BaBiSe₂F in P4/nmm, #129
functional: hybrid DFT (HSE06)
cell parameter a: 4.258 angstrom
c-axis lattice parameter: 14.99 angstrom
calculated density: 6.395 g/cm3
mean nearest-neighbour (NN) spacing: 2.706 angstrom
distance from fluorine to the closest atom in its first coordination shell: 2.645 angstrom
longest F–X distance (X = first-shell neighbor): 2.645 angstrom

Ir₄AgCu in Amm2, #38
functional: WC
D(E) averaged from about 0.2 eV below to about 0.2 eV above E_F: 1.232 states/eV per atom